Relaxed structures from a DFT study of As on Ga's site in free-standing monolayer GaSe

They can include metastable forms and reference structures, such as a clean host or a free molecule. Learned potentials proposed many of the starting structures, and made any amorphous part.

A slab (AsGa71Se72), relaxed in HSE06:
144
Lattice="22.6561 0 0 -11.328 19.6207 0 0 0 21" pbc="T T F"
Se 11.328 15.208 7.736
Se -5.641 11.961 7.842
Se 5.641 11.961 7.842
Se 9.427 11.951 7.814
Se 13.23 11.951 7.814
Se -7.51 15.213 7.782
Se 7.511 15.213 7.782
Se 3.763 15.258 7.85
Se -9.368 18.471 7.751
Se 9.368 18.471 7.751
Se 7.527 2.187 7.906
Se 11.328 2.181 7.894
Se 15.129 2.187 7.906
Se 5.643 5.436 7.911
Se 9.431 5.436 7.886
Se 13.225 5.436 7.886
Se 17.013 5.436 7.911
Se -3.753 8.694 7.89
Se 0 8.688 7.932
Se 3.753 8.694 7.89
Se 7.536 8.692 7.865
Se 11.328 8.69 7.85
Se 15.12 8.692 7.865
Se -1.879 11.977 7.879
Se 1.879 11.977 7.879
Se -3.762 15.258 7.85
Se 0 15.264 7.867
Se -5.657 18.541 7.852
Se -1.89 18.542 7.883
Se 1.89 18.542 7.883
Se 5.658 18.541 7.851
Se 3.707 2.228 7.986
Se 18.949 2.228 7.986
Se -1.858 5.383 8.045
Se 1.858 5.383 8.045
Se 0 2.091 8.072
Ga 11.328 13.043 8.936
Ga 9.425 16.281 8.878
Ga 13.231 16.281 8.878
Ga 11.328 19.368 8.877
Ga 3.78 0.002 8.995
Ga 7.547 0.003 9.038
Ga 11.328 0.003 9.042
Ga 15.109 0.004 9.038
Ga 18.877 0.002 8.994
Ga 9.433 3.265 9.048
Ga 13.224 3.265 9.048
Ga 7.541 6.524 9.043
Ga 11.328 6.522 9.027
Ga 15.116 6.524 9.043
Ga -5.65 9.79 9.018
Ga 5.65 9.79 9.018
Ga 9.435 9.781 8.995
Ga 13.221 9.781 8.994
Ga 7.54 13.049 8.967
Ga 15.116 13.048 8.967
Ga -3.772 13.074 9.007
Ga 0 13.083 9.027
Ga 3.772 13.074 9.007
Ga -5.663 16.343 8.976
Ga 5.664 16.343 8.976
Ga -1.886 16.353 9.02
Ga 1.886 16.354 9.02
Ga 5.648 3.274 9.09
Ga 17.008 3.274 9.09
Ga -3.772 6.534 9.09
Ga 3.772 6.534 9.09
Ga -1.884 9.803 9.057
Ga 1.884 9.803 9.057
Ga 0 6.543 9.167
Ga -1.835 3.23 9.294
Ga 1.835 3.23 9.294
As 0.001 0.068 11.344
Ga 9.455 16.273 11.325
Ga 13.201 16.273 11.325
Ga 3.779 0.05 11.445
Ga 18.878 0.05 11.445
Ga 11.328 13.045 11.394
Ga 7.559 13.074 11.424
Ga 15.097 13.074 11.424
Ga -5.679 16.353 11.432
Ga 5.68 16.353 11.432
Ga 7.534 0.008 11.496
Ga 11.328 0.004 11.498
Ga 15.122 0.008 11.496
Ga 5.64 3.28 11.545
Ga 9.434 3.265 11.505
Ga 13.222 3.265 11.505
Ga 17.016 3.28 11.545
Ga 7.548 6.533 11.499
Ga 11.328 6.529 11.483
Ga 15.108 6.533 11.499
Ga -3.793 6.599 11.538
Ga 3.793 6.599 11.538
Ga -5.672 9.83 11.474
Ga -1.894 9.839 11.515
Ga 1.894 9.84 11.515
Ga 5.672 9.83 11.474
Ga 9.44 9.793 11.45
Ga 13.216 9.793 11.45
Ga -3.785 13.096 11.463
Ga 0 13.102 11.483
Ga 3.785 13.096 11.463
Ga -1.893 16.361 11.475
Ga 1.893 16.361 11.475
Ga 0 6.592 11.62
Ga -1.753 3.316 11.782
Ga 1.753 3.315 11.782
Se -9.534 18.485 12.443
Se 9.535 18.485 12.443
Se 11.328 15.236 12.526
Se 9.443 5.45 12.648
Se 13.213 5.45 12.648
Se 7.559 8.731 12.625
Se 11.328 8.721 12.615
Se 15.098 8.731 12.625
Se -5.686 12.019 12.609
Se -1.899 12.035 12.638
Se 1.899 12.035 12.638
Se 5.686 12.019 12.609
Se 9.448 11.989 12.575
Se 13.208 11.989 12.575
Se -7.584 15.267 12.563
Se -3.8 15.279 12.609
Se 0 15.283 12.632
Se 3.8 15.28 12.609
Se 7.584 15.267 12.562
Se -5.714 18.518 12.614
Se -1.901 18.532 12.64
Se 1.901 18.532 12.64
Se 5.714 18.518 12.614
Se 3.772 2.154 12.703
Se 7.548 2.175 12.665
Se 11.328 2.178 12.654
Se 15.108 2.175 12.665
Se 18.884 2.155 12.703
Se 5.673 5.467 12.683
Se 16.983 5.467 12.683
Se -1.947 5.585 12.749
Se 1.948 5.585 12.749
Se -3.805 8.789 12.67
Se 0 8.805 12.704
Se 3.805 8.789 12.67
Se 0 2.662 13.264

A slab (AsGa71Se72, charge -1, net moment 1 μB), relaxed in HSE06:
144
Lattice="22.6561 0 0 -11.328 19.6207 0 0 0 21" pbc="T T F"
Se -9.316 18.443 7.665
Se 13.222 11.958 7.847
Se -7.508 15.205 7.806
Se 11.3 15.228 7.819
Se 9.412 18.488 7.83
Se 7.532 2.183 7.914
Se 11.335 2.177 7.914
Se 15.137 2.179 7.94
Se 5.644 5.434 7.923
Se 9.434 5.436 7.904
Se 13.227 5.433 7.912
Se 17.014 5.424 7.941
Se -3.754 8.69 7.913
Se 3.758 8.699 7.91
Se 7.539 8.696 7.892
Se 11.327 8.694 7.879
Se 15.118 8.69 7.894
Se -5.642 11.956 7.865
Se -1.875 11.97 7.9
Se 1.887 11.976 7.907
Se 5.651 11.972 7.879
Se 9.426 11.961 7.854
Se -3.753 15.248 7.865
Se 7.538 15.241 7.878
Se 0.012 15.258 7.893
Se 3.78 15.261 7.898
Se -5.635 18.533 7.854
Se -1.873 18.534 7.894
Se 1.909 18.535 7.911
Se 5.697 18.543 7.937
Se -0.011 2.138 7.999
Se 3.702 2.213 8.002
Se 0.001 8.685 7.951
Se 18.949 2.194 8.062
Se -1.864 5.377 8.079
Se 1.863 5.39 8.051
Ga 13.235 16.307 8.894
Ga 11.443 19.415 8.864
Ga 11.329 6.522 9.048
Ga -5.647 9.788 9.042
Ga 5.651 9.797 9.043
Ga 9.434 9.792 9.024
Ga 13.22 9.789 9.022
Ga 15.117 13.05 8.993
Ga -3.769 13.069 9.025
Ga 0.005 13.077 9.05
Ga 3.779 13.077 9.044
Ga 7.546 13.063 9.022
Ga 11.325 13.057 8.986
Ga -5.657 16.343 8.987
Ga -1.88 16.349 9.034
Ga 9.433 16.338 9.03
Ga -7.565 19.592 8.995
Ga -3.772 19.615 9.044
Ga 5.64 3.263 9.095
Ga 9.433 3.259 9.059
Ga 13.232 3.257 9.072
Ga 17.016 3.261 9.136
Ga 3.767 6.53 9.104
Ga 7.537 6.521 9.058
Ga 15.121 6.518 9.068
Ga 18.884 6.527 9.117
Ga -1.881 9.795 9.078
Ga 1.886 9.798 9.078
Ga 5.674 16.348 9.058
Ga 1.898 16.35 9.053
Ga 0.014 19.615 9.058
Ga 3.8 19.617 9.084
Ga 7.602 19.599 9.134
Ga 0.006 6.532 9.184
Ga -1.814 3.205 9.321
Ga 1.802 3.205 9.291
As 0.306 0.304 11.223
Ga 13.191 16.306 11.344
Ga 11.319 13.071 11.44
Ga 15.095 13.081 11.449
Ga -5.673 16.353 11.444
Ga -7.57 19.618 11.447
Ga 5.627 3.264 11.548
Ga 9.43 3.26 11.516
Ga 13.227 3.259 11.529
Ga 7.541 6.526 11.514
Ga 11.327 6.529 11.503
Ga 15.112 6.529 11.525
Ga -5.671 9.829 11.497
Ga -1.892 9.827 11.536
Ga 1.891 9.826 11.536
Ga 5.665 9.826 11.499
Ga 9.438 9.802 11.48
Ga 13.215 9.803 11.477
Ga -3.784 13.089 11.481
Ga -0.001 13.093 11.505
Ga 3.783 13.09 11.501
Ga 7.553 13.086 11.475
Ga -1.892 16.355 11.49
Ga 1.893 16.354 11.509
Ga 5.679 16.353 11.515
Ga 9.437 16.421 11.491
Ga -3.787 19.618 11.501
Ga 0.003 19.615 11.514
Ga 3.795 19.615 11.539
Ga 17.024 3.263 11.588
Ga -3.794 6.591 11.564
Ga 0.007 6.569 11.637
Ga 3.778 6.581 11.552
Ga 7.637 19.58 11.596
Ga 1.717 3.241 11.778
Ga -1.754 3.277 11.818
Se -9.514 18.493 12.462
Se 7.555 8.722 12.643
Se 11.328 8.719 12.637
Se 15.096 8.73 12.646
Se -5.684 12.018 12.63
Se 5.676 12.002 12.645
Se 9.446 11.985 12.616
Se 13.21 11.992 12.604
Se 7.569 15.243 12.63
Se 11.342 15.248 12.563
Se -7.58 15.274 12.568
Se -3.796 15.27 12.621
Se -5.682 18.511 12.62
Se 3.766 2.125 12.684
Se 7.545 2.168 12.668
Se 11.323 2.174 12.666
Se 15.098 2.172 12.699
Se 18.877 2.155 12.746
Se 9.441 5.445 12.66
Se 13.209 5.449 12.667
Se 5.668 5.453 12.69
Se 16.979 5.467 12.713
Se -3.805 8.786 12.692
Se -0.001 8.79 12.72
Se 3.8 8.773 12.686
Se -1.9 12.024 12.656
Se 1.891 12.02 12.662
Se -0.008 15.272 12.653
Se 3.779 15.262 12.657
Se -1.897 18.527 12.651
Se 1.884 18.527 12.67
Se 5.667 18.517 12.681
Se 9.471 18.491 12.705
Se -1.948 5.574 12.758
Se 1.946 5.554 12.753
Se -0.012 2.688 13.335

A slab (AsGa71Se72, charge -1, net moment 1 μB), relaxed in HSE06:
144
Lattice="22.6561 0 0 -11.328 19.6207 0 0 0 21" pbc="T T F"
Se -9.335 18.456 7.846
Se 9.437 5.446 8.047
Se 7.544 8.709 8.041
Se 11.328 8.709 8.032
Se 15.114 8.705 8.041
Se -5.65 11.97 8.022
Se -1.88 11.981 8.043
Se 5.652 11.982 8.033
Se 9.427 11.975 8.019
Se 13.218 11.975 8.012
Se -7.517 15.224 7.98
Se 11.287 15.24 7.999
Se -3.762 15.255 8.024
Se 0.008 15.26 8.041
Se -5.638 18.537 8.001
Se -1.876 18.536 8.04
Se 1.902 18.533 8.049
Se 9.391 18.482 8.034
Se 0.002 2.189 8.107
Se 3.736 2.205 8.125
Se 7.544 2.185 8.056
Se 11.335 2.182 8.05
Se 15.125 2.179 8.07
Se 18.914 2.173 8.145
Se -1.872 5.418 8.148
Se 1.878 5.434 8.118
Se 5.651 5.447 8.07
Se 13.225 5.443 8.051
Se 17.009 5.435 8.074
Se -3.764 8.705 8.055
Se -0.001 8.702 8.084
Se 3.767 8.712 8.06
Se 1.886 11.985 8.052
Se 3.78 15.264 8.054
Se 7.539 15.251 8.05
Se 5.686 18.537 8.087
Ga 11.382 19.478 8.981
Ga 13.222 16.32 9.07
Ga 11.34 -0.001 9.198
Ga 5.658 3.27 9.233
Ga 9.44 3.266 9.201
Ga 13.229 3.263 9.208
Ga -3.77 6.535 9.241
Ga 3.764 6.538 9.236
Ga 7.545 6.534 9.204
Ga 11.331 6.533 9.193
Ga 15.117 6.529 9.207
Ga -5.654 9.8 9.192
Ga -1.887 9.806 9.214
Ga 1.886 9.808 9.217
Ga 5.658 9.809 9.195
Ga 9.436 9.804 9.181
Ga 13.219 9.802 9.177
Ga -7.544 13.065 9.16
Ga -3.773 13.076 9.179
Ga 0.001 13.081 9.196
Ga 3.776 13.081 9.198
Ga 7.542 13.07 9.188
Ga 11.323 13.069 9.16
Ga -5.659 16.362 9.153
Ga -1.883 16.353 9.185
Ga 1.893 16.353 9.201
Ga 5.668 16.351 9.227
Ga -7.569 19.6 9.173
Ga -3.777 19.615 9.191
Ga 3.788 19.617 9.223
Ga -1.862 3.239 9.349
Ga 17.008 3.263 9.253
Ga 0.012 6.533 9.279
Ga 9.424 16.321 9.251
Ga 7.563 19.612 9.313
Ga 1.858 3.256 9.359
As 0.853 0.537 11.154
Ga 13.182 16.32 11.521
Ga 11.332 6.539 11.649
Ga -5.67 9.827 11.648
Ga 5.666 9.827 11.649
Ga 9.44 9.814 11.636
Ga 13.217 9.814 11.633
Ga -3.782 13.088 11.634
Ga 7.542 13.09 11.642
Ga 11.316 13.088 11.615
Ga 15.095 13.09 11.616
Ga -5.666 16.369 11.613
Ga -1.891 16.356 11.641
Ga -7.521 19.615 11.625
Ga 11.336 -0.002 11.653
Ga 5.658 3.275 11.686
Ga 9.443 3.268 11.656
Ga 13.229 3.265 11.664
Ga 17.019 3.257 11.707
Ga 7.55 6.541 11.659
Ga 15.113 6.536 11.663
Ga -3.783 6.572 11.693
Ga 0.009 6.561 11.738
Ga 3.775 6.574 11.692
Ga -1.895 9.827 11.67
Ga 1.888 9.825 11.674
Ga -0.004 13.09 11.652
Ga 3.777 13.088 11.655
Ga 1.888 16.355 11.658
Ga 5.673 16.356 11.686
Ga 9.413 16.455 11.713
Ga -3.771 19.617 11.65
Ga 3.788 19.61 11.678
Ga -1.829 3.275 11.819
Ga 1.82 3.319 11.827
Ga 7.653 19.554 11.773
Se -9.495 18.517 12.634
Se -7.578 15.287 12.733
Se 11.34 15.258 12.746
Se 3.79 2.159 12.822
Se 7.564 2.176 12.812
Se 11.331 2.179 12.806
Se 15.099 2.177 12.828
Se 5.673 5.463 12.828
Se 9.446 5.452 12.804
Se 13.215 5.453 12.807
Se 16.986 5.461 12.836
Se 7.557 8.728 12.797
Se 11.33 8.725 12.789
Se 15.099 8.73 12.796
Se -3.796 8.764 12.826
Se -0.006 8.77 12.841
Se 3.793 8.763 12.824
Se -5.679 12.014 12.786
Se -1.899 12.015 12.804
Se 1.884 12.011 12.81
Se 5.664 11.994 12.803
Se 9.441 11.99 12.78
Se 13.212 11.997 12.769
Se 7.543 15.228 12.81
Se -3.79 15.266 12.776
Se -0.01 15.268 12.801
Se 3.764 15.258 12.812
Se -5.629 18.513 12.814
Se -1.881 18.531 12.798
Se 1.878 18.529 12.815
Se 5.64 18.524 12.837
Se 18.877 2.17 12.867
Se -1.919 5.525 12.868
Se 1.928 5.564 12.914
Se 9.449 18.502 12.892
Se -0.012 2.446 13.154

A slab (AsGa71Se72, charge -2), relaxed in HSE06:
144
Lattice="22.6561 0 0 -11.328 19.6207 0 0 0 21" pbc="T T F"
Se -9.28 18.449 7.613
Se -7.52 15.215 7.819
Se -5.606 18.526 7.814
Se 0.022 2.15 7.94
Se 3.754 2.238 7.894
Se 7.567 2.193 7.867
Se 11.358 2.182 7.909
Se 13.236 5.444 7.926
Se 5.67 5.468 7.877
Se 9.454 5.46 7.891
Se -3.762 8.674 7.928
Se -0.007 8.686 7.934
Se 3.762 8.718 7.889
Se 7.554 8.736 7.895
Se 11.331 8.725 7.899
Se 15.111 8.701 7.919
Se -5.653 11.956 7.885
Se -1.882 11.964 7.901
Se 1.888 11.982 7.92
Se 5.649 11.996 7.904
Se 9.423 12.01 7.904
Se 13.203 11.993 7.893
Se -3.749 15.24 7.855
Se 0.018 15.253 7.899
Se 3.791 15.269 7.949
Se 11.28 15.301 7.925
Se -1.858 18.531 7.873
Se 1.917 18.525 7.919
Se 9.392 18.536 7.87
Se 15.147 2.174 7.966
Se -1.872 5.359 8.045
Se 1.875 5.42 7.977
Se 17.015 5.407 7.972
Se 7.539 15.267 8.008
Se 5.729 18.541 8.105
Se 18.932 2.12 8.152
Ga -11.166 19.442 8.82
Ga -7.533 19.618 8.905
Ga 7.571 0.003 9.005
Ga 5.67 3.284 9.026
Ga 9.453 3.275 9.035
Ga 7.554 6.553 9.036
Ga 5.648 9.818 9.046
Ga -7.544 13.071 9.021
Ga -3.773 13.067 9.029
Ga 11.309 13.119 9.047
Ga -5.656 16.339 8.972
Ga -1.876 16.346 9.023
Ga -9.415 16.366 8.955
Ga 13.248 3.261 9.084
Ga 0 6.518 9.14
Ga 3.777 6.543 9.057
Ga 11.339 6.547 9.054
Ga 15.127 6.524 9.088
Ga 18.897 6.503 9.129
Ga -5.648 9.786 9.059
Ga -1.886 9.787 9.075
Ga 1.882 9.796 9.066
Ga 9.441 9.838 9.051
Ga 13.217 9.819 9.051
Ga -0.001 13.072 9.055
Ga 3.778 13.084 9.086
Ga 7.53 13.072 9.122
Ga 1.901 16.346 9.082
Ga 0.023 19.613 9.05
Ga 3.783 19.618 9.135
Ga 1.849 3.233 9.177
Ga 17.019 3.245 9.186
Ga 5.66 16.332 9.21
Ga 9.4 16.42 9.195
Ga -1.801 3.177 9.288
Ga 7.664 19.556 9.342
As 11.16 19.144 11.177
Ga 3.757 0.047 11.356
Ga -9.389 16.37 11.411
Ga -5.663 16.352 11.429
Ga 7.526 0.009 11.46
Ga 5.655 3.287 11.479
Ga 9.44 3.275 11.49
Ga 13.232 3.266 11.541
Ga 15.116 6.538 11.545
Ga 3.773 6.564 11.505
Ga 7.552 6.555 11.492
Ga 11.332 6.554 11.508
Ga -5.663 9.814 11.514
Ga -1.896 9.807 11.532
Ga 1.877 9.804 11.524
Ga 5.639 9.819 11.5
Ga 13.208 9.838 11.507
Ga 9.439 9.856 11.506
Ga -7.558 13.092 11.478
Ga -3.788 13.084 11.486
Ga -0.017 13.078 11.51
Ga 3.766 13.079 11.548
Ga 11.287 13.159 11.5
Ga 1.879 16.338 11.54
Ga -1.897 16.351 11.478
Ga -0.026 19.612 11.506
Ga 17.023 3.243 11.636
Ga -3.768 6.541 11.58
Ga -0.001 6.534 11.595
Ga 7.487 13.13 11.575
Ga 9.851 16.961 11.559
Ga 3.72 19.602 11.579
Ga 1.762 3.242 11.658
Ga 5.707 16.285 11.666
Ga -1.732 3.187 11.767
Ga 7.633 19.484 11.855
Se -9.498 18.596 12.43
Se 3.803 2.161 12.607
Se 7.548 2.182 12.623
Se 5.676 5.46 12.642
Se 9.438 5.456 12.643
Se 7.551 8.732 12.637
Se -5.676 12.004 12.641
Se 13.201 12.028 12.63
Se -7.51 15.271 12.607
Se -3.79 15.274 12.615
Se 11.416 15.339 12.625
Se -5.716 18.54 12.559
Se -1.936 18.532 12.63
Se 11.31 2.18 12.653
Se 15.073 2.177 12.736
Se -1.906 5.498 12.743
Se 1.943 5.505 12.69
Se 13.204 5.461 12.676
Se 16.981 5.469 12.733
Se -3.793 8.75 12.694
Se -0.008 8.747 12.698
Se 3.776 8.727 12.667
Se 11.324 8.735 12.652
Se 15.093 8.741 12.664
Se 5.619 11.938 12.691
Se -1.913 12.002 12.657
Se 1.855 11.983 12.667
Se 9.439 12.013 12.662
Se 3.708 15.231 12.722
Se 7.533 15.184 12.732
Se -0.041 15.257 12.657
Se 1.803 18.517 12.699
Se 5.519 18.507 12.748
Se 18.891 2.179 12.796
Se 0.074 2.429 13.1
Se 8.919 18.215 13.387

A slab (AsGa71Se72, charge +2), relaxed in rev-vdW-DF2:
144
Lattice="22.7553 0 0 -11.3777 19.7067 0 0 0 21" pbc="T T F"
Se 3.829 2.21 8.045
Se 18.927 2.211 8.047
Se 11.378 15.286 8.047
Se 7.602 2.192 8.115
Se 11.378 2.19 8.119
Se 15.154 2.192 8.115
Se 0 2.276 8.117
Se -1.904 5.499 8.088
Se 1.904 5.498 8.091
Se 5.7 5.487 8.113
Se 9.486 5.476 8.118
Se 13.271 5.476 8.119
Se 17.057 5.487 8.114
Se -3.795 8.765 8.122
Se 0 8.765 8.115
Se 3.796 8.765 8.121
Se 7.586 8.758 8.119
Se 11.378 8.754 8.118
Se 15.171 8.758 8.119
Se -5.685 12.038 8.122
Se -1.895 12.044 8.122
Se 1.895 12.044 8.121
Se 5.685 12.037 8.121
Se 9.475 12.028 8.114
Se 13.281 12.028 8.115
Se -7.568 15.309 8.09
Se -3.787 15.325 8.116
Se 0 15.326 8.121
Se 3.788 15.324 8.117
Se 7.568 15.309 8.089
Se -9.408 18.569 8.117
Se -5.664 18.607 8.091
Se -1.889 18.611 8.121
Se 1.89 18.611 8.122
Se 5.663 18.606 8.087
Se 9.408 18.569 8.119
Ga 0 0.002 8.852
Ga 3.879 0.056 9.246
Ga 18.873 0.055 9.244
Ga 1.99 3.332 9.246
Ga 20.766 3.334 9.246
Ga 9.486 16.317 9.246
Ga 13.27 16.318 9.246
Ga 7.609 0.006 9.296
Ga 11.378 0.007 9.309
Ga 15.148 0.006 9.296
Ga 5.726 3.306 9.282
Ga 9.497 3.295 9.305
Ga 13.259 3.295 9.305
Ga 17.029 3.306 9.283
Ga -0.001 6.584 9.285
Ga 3.811 6.586 9.295
Ga 7.602 6.576 9.304
Ga 11.378 6.569 9.306
Ga 15.155 6.577 9.305
Ga 18.947 6.585 9.296
Ga 5.695 9.85 9.308
Ga 9.483 9.836 9.304
Ga 13.273 9.835 9.304
Ga -1.897 9.859 9.304
Ga 1.898 9.859 9.304
Ga 17.06 9.85 9.309
Ga -3.788 13.134 9.305
Ga 0 13.138 9.307
Ga 3.789 13.133 9.305
Ga 7.579 13.115 9.296
Ga 11.378 13.094 9.283
Ga 15.177 13.115 9.296
Ga -5.676 16.415 9.285
Ga -1.89 16.421 9.305
Ga 1.89 16.421 9.305
Ga 5.676 16.416 9.284
As 0.004 0 11.61
Ga 3.887 0.077 11.694
Ga 18.868 0.075 11.692
Ga 2.009 3.327 11.694
Ga 5.728 3.307 11.747
Ga 17.028 3.307 11.748
Ga 20.747 3.328 11.693
Ga 0 6.576 11.742
Ga 11.378 13.093 11.748
Ga 9.5 16.303 11.694
Ga 13.255 16.302 11.694
Ga -5.682 16.419 11.742
Ga 5.684 16.42 11.742
Ga 7.599 0.01 11.759
Ga 11.378 0.008 11.769
Ga 15.158 0.01 11.759
Ga 9.496 3.294 11.764
Ga 13.26 3.294 11.764
Ga 3.809 6.576 11.758
Ga 7.601 6.576 11.764
Ga 11.378 6.569 11.767
Ga 15.156 6.576 11.764
Ga 18.949 6.574 11.759
Ga 5.696 9.85 11.768
Ga 9.483 9.836 11.764
Ga 13.273 9.837 11.764
Ga 17.06 9.85 11.769
Ga -1.897 9.855 11.763
Ga 1.898 9.855 11.763
Ga -3.791 13.135 11.764
Ga 0.001 13.138 11.767
Ga 3.792 13.135 11.764
Ga 7.588 13.122 11.759
Ga 15.168 13.122 11.759
Ga -1.893 16.422 11.764
Ga 1.894 16.422 11.764
Se 0 2.126 12.79
Se -9.535 18.644 12.792
Se 9.538 18.645 12.788
Se 3.809 2.2 12.945
Se 7.588 2.193 12.941
Se 15.167 2.193 12.941
Se 18.947 2.198 12.941
Se -1.881 5.447 12.935
Se 1.883 5.447 12.931
Se 5.694 5.475 12.941
Se 17.063 5.475 12.942
Se 0.001 8.744 12.941
Se -3.789 8.751 12.947
Se 3.79 8.751 12.947
Se -5.693 12.049 12.948
Se -1.898 12.042 12.949
Se 1.898 12.042 12.949
Se 5.694 12.049 12.947
Se 9.483 12.039 12.941
Se 13.273 12.039 12.941
Se -3.805 15.335 12.941
Se 0 15.329 12.949
Se 3.806 15.335 12.939
Se 11.378 15.309 12.944
Se -7.601 15.353 12.935
Se 7.601 15.353 12.934
Se -5.719 18.613 12.933
Se -1.903 18.613 12.948
Se 1.905 18.613 12.947
Se 5.72 18.613 12.936
Se 11.378 2.192 12.955
Se 9.483 5.475 12.953
Se 13.273 5.475 12.952
Se 7.587 8.758 12.954
Se 11.378 8.757 12.952
Se 15.169 8.758 12.955

A slab (AsGa71Se72, charge +1, net moment 1 μB), relaxed in rev-vdW-DF2:
144
Lattice="22.7553 0 0 -11.3777 19.7067 0 0 0 21" pbc="T T F"
Se 0 2.217 8.136
Se 3.803 2.198 8.081
Se 7.59 2.191 8.099
Se 11.378 2.19 8.098
Se 15.165 2.191 8.099
Se 18.952 2.198 8.082
Se -1.899 5.484 8.092
Se 1.898 5.484 8.092
Se 5.692 5.477 8.098
Se 9.483 5.474 8.096
Se 13.273 5.474 8.097
Se 17.063 5.477 8.099
Se -3.793 8.761 8.097
Se 0 8.76 8.1
Se 3.793 8.761 8.097
Se 7.585 8.756 8.095
Se 11.378 8.754 8.094
Se 15.17 8.756 8.096
Se -5.686 12.038 8.095
Se -1.896 12.043 8.098
Se 1.896 12.043 8.098
Se 5.686 12.039 8.095
Se 9.479 12.034 8.095
Se 13.276 12.034 8.095
Se -7.576 15.316 8.084
Se -3.79 15.326 8.097
Se 0 15.327 8.098
Se 3.79 15.326 8.098
Se 7.575 15.316 8.084
Se 11.378 15.309 8.072
Se -9.453 18.593 8.12
Se -5.678 18.609 8.088
Se -1.893 18.611 8.097
Se 1.893 18.612 8.098
Se 5.677 18.609 8.088
Se 9.452 18.593 8.12
Ga 11.377 19.696 9.166
Ga 3.835 0.02 9.259
Ga 7.598 0.003 9.277
Ga 11.378 0.003 9.281
Ga 15.157 0.003 9.278
Ga 18.919 0.02 9.26
Ga 1.937 3.312 9.268
Ga 5.705 3.294 9.276
Ga 9.488 3.289 9.28
Ga 13.267 3.289 9.28
Ga 17.05 3.294 9.278
Ga 20.819 3.313 9.268
Ga 0 6.577 9.278
Ga 3.802 6.579 9.278
Ga 7.593 6.571 9.279
Ga 11.378 6.567 9.279
Ga 15.162 6.571 9.28
Ga 18.953 6.579 9.279
Ga 9.483 9.842 9.277
Ga 13.273 9.842 9.277
Ga -1.898 9.856 9.28
Ga 1.898 9.856 9.28
Ga 5.692 9.85 9.279
Ga 17.063 9.85 9.279
Ga -3.791 13.134 9.278
Ga 0 13.138 9.28
Ga 3.791 13.134 9.278
Ga 7.581 13.123 9.274
Ga 11.378 13.115 9.27
Ga 15.174 13.123 9.274
Ga -5.682 16.417 9.272
Ga -1.893 16.422 9.279
Ga 1.893 16.422 9.279
Ga 5.682 16.417 9.272
Ga 9.477 16.37 9.254
Ga 13.278 16.37 9.254
Ga 3.863 0.036 11.71
Ga 7.602 0.004 11.737
Ga 11.378 0.004 11.739
Ga 15.153 0.004 11.739
Ga 18.892 0.036 11.71
Ga 1.962 3.335 11.719
Ga 5.709 3.296 11.738
Ga 9.489 3.29 11.738
Ga 13.266 3.29 11.739
Ga 17.045 3.297 11.739
Ga 20.794 3.335 11.719
Ga 0 6.581 11.736
Ga 3.807 6.585 11.738
Ga 7.594 6.571 11.737
Ga 11.378 6.568 11.738
Ga 15.161 6.572 11.738
Ga 18.949 6.585 11.739
Ga 9.483 9.842 11.736
Ga 13.273 9.842 11.736
Ga -1.899 9.858 11.738
Ga 1.899 9.858 11.738
Ga 5.693 9.852 11.737
Ga 17.062 9.852 11.738
Ga -3.792 13.135 11.737
Ga 0 13.139 11.738
Ga 3.792 13.135 11.737
Ga 7.581 13.119 11.735
Ga 11.378 13.109 11.732
Ga 15.175 13.119 11.735
Ga 9.477 16.335 11.705
Ga 13.278 16.335 11.704
Ga -5.683 16.417 11.73
Ga -1.893 16.422 11.737
Ga 1.893 16.422 11.738
Ga 5.682 16.417 11.73
As 0 0.009 11.84
Se 3.801 2.195 12.928
Se 7.59 2.191 12.919
Se 11.377 2.19 12.922
Se 15.165 2.191 12.92
Se 18.954 2.194 12.928
Se 0 2.306 12.923
Se -1.901 5.488 12.926
Se 1.901 5.488 12.925
Se 5.693 5.478 12.919
Se 9.483 5.474 12.922
Se 13.272 5.474 12.922
Se 17.062 5.478 12.92
Se -3.795 8.765 12.923
Se 0 8.761 12.918
Se 3.795 8.765 12.922
Se 7.586 8.757 12.92
Se 11.378 8.756 12.92
Se 15.169 8.758 12.921
Se -5.688 12.041 12.92
Se -1.896 12.045 12.92
Se 1.896 12.045 12.92
Se 5.688 12.041 12.92
Se 9.481 12.035 12.915
Se 13.275 12.036 12.916
Se -7.581 15.321 12.918
Se -3.795 15.328 12.915
Se 0 15.328 12.92
Se 3.795 15.328 12.916
Se 7.581 15.321 12.918
Se 11.378 15.311 12.921
Se -9.405 18.559 12.9
Se -5.684 18.609 12.919
Se -1.894 18.611 12.922
Se 1.894 18.611 12.922
Se 5.684 18.609 12.92
Se 9.405 18.559 12.9
